First-principles data

r²SCAN predicts that the (130) facet of N₄NbTi₅ (space group Pmmm) has a workfunction of 3.17 eV.

r²SCAN gives the (001) facet of CuGaPb₂ (space group I4/mcm) a workfunction of 3.84 eV.

r²SCAN gives the (112̄0) facet of Co₂CuGeHfInSnTa₂ (space group P3m1) (NM calculation) a workfunction of 4.30 eV.

r²SCAN predicts that the (110) facet of AlPd₄Sr (space group P4/mmm) has a workfunction of 3.66 eV.

r²SCAN gives the (001) surface of NiPd2Te2 (space group C2) (no spin) a workfunction of 4.68 eV.

r²SCAN predicts that the (112̄4) facet of BeGeTi (space group P6₃/mmc) has a workfunction of 4.42 eV.

r²SCAN gives the (101̄) facet of As₂CoFeTaTi (space group P2₁/m) a workfunction of 3.97 eV.

r²SCAN predicts that the (112) surface of CaPdAlSi2 (space group I-4m2) has a workfunction of 4.30 eV.

r²SCAN gives the (11-23) surface of LaB2C (space group R-3m) a workfunction of 2.66 eV.

r²SCAN predicts that the (112) facet of HfMnSi (space group Pnma) has a workfunction of 4.22 eV.

r²SCAN gives the (201) facet of RhSiTi (space group Pnma) a workfunction of 4.25 eV.

r²SCAN gives the (105) surface of V2Tc2Si (space group I4/mmm) a workfunction of 4.75 eV.

r²SCAN gives the (310) facet of NNi₃Sn (space group Pm3̄m) (NM calculation) a workfunction of 4.56 eV.

r²SCAN gives the (021) facet of AuCaH (space group Cmcm) a workfunction of 4.08 eV.

r²SCAN predicts that the (201) facet of Al₄Fe₃ (space group C2/m) has a workfunction of 4.41 eV.

r²SCAN gives the (001) facet of Fe₂Pd₅Pt₂ (space group C2/m) a workfunction of 4.84 eV.

GGA-PBEsol gives the (101̄1) facet of GaMo₂N (space group P6₃/mmc) a workfunction of 4.65 eV.

r²SCAN predicts that the (110) surface of Ra2RhH6 (space group Fm-3m) has a workfunction of 2.35 eV.

GGA-PBEsol gives the (112) surface of Ti2Fe4GeSi (space group P4/mmm) (no spin) a workfunction of 4.50 eV.

r²SCAN predicts that the (101) facet of Ga₅ReTi₂ (space group P4/mmm) has a workfunction of 4.12 eV.

r2SCAN+rVV10 gives the (10-17) surface of Ti3Al2N2 (space group R-3m) a workfunction of 3.63 eV.

r²SCAN gives the (110) facet of AlMoSi (space group Fdd2) a workfunction of 4.52 eV.

r²SCAN gives the (110) surface of Sr3Mg8Rh4 (space group Fm-3m) a workfunction of 2.85 eV.

r²SCAN gives the (0001) facet of Mg₂Sn₇Te₁₀ (space group R3̄m) a workfunction of 6.30 eV.

r²SCAN gives the (20-21) surface of NaPd5 (space group P6/mmm) a workfunction of 4.41 eV.

GGA-PBEsol predicts that the (21-31) surface of CaRh2Zn3 (space group P6/mmm) has a workfunction of 3.97 eV.

r²SCAN predicts that the (112) facet of zirconium nickel stannide (space group Pnma) has a workfunction of 4.29 eV.

r²SCAN gives the (110) facet of antiperovskite Fe₃InN (space group Pm3̄m) a workfunction of 4.24 eV.

r²SCAN gives the (100) facet of Ca₃CsIr (space group P2₁/c) a workfunction of 2.10 eV.

GGA-PBEsol predicts that the (103) facet of CaGa₂Pd₂ (space group I4/mmm) has a workfunction of 4.00 eV.

r²SCAN gives the (110) facet of CuLi₂Zn (space group Fm3̄m) a workfunction of 3.40 eV.

r²SCAN gives the (100) facet of Co₂Mg₃ (space group P4₁32) a workfunction of 3.65 eV.